First-principles data

orthorhombic NaLi2C3 [Imm2, orthorhombic] | r2SCAN meta-GGA | mean distance from Na to its 7 nearest neighbours 2.599 Å